Computed values

According to PBEsol, Al$_2$BaO$_6$Ti (space group R3) (R3 site ordering, fraction of unlike pairs = 67%) has an energy relative to the R-3 order with 67% unlike pairs of -1.437 meV/atom.